{"compound": "Li2Mg2BiAs", "space_group": "P-4m2", "method": "RPA@r2SCAN", "remark": "doubtful: it includes the strain energy of another functional's geometry", "excess enthalpy over a mechanical mixture of F-43m LiMgAs and F-43m LiMgBi [meV atom⁻¹]": 29.23}